Simulation summary

With DFT-PBE, we obtain for G-phase Sc6Ni7Al16 a length of lattice vector a of 12.10 Å.